Calculated properties

PBEsol run on tetragonal Cu5SnAs in #123, neutral vacancy on the As sublattice (VAs), pure-element reservoirs, 28-atom supercell finished: formation energy E_f = 1.51 eV
HSE06 run on monoclinic W4Mo3 in #12, neutral vacancy on the W sublattice (VW) (site 1 of 2), 28-site supercell, μ_Mo at the Mo-rich limit (remark: doubtful: it includes the strain energy of another functional's geometry) finished: formation energy E_f = 4.21 eV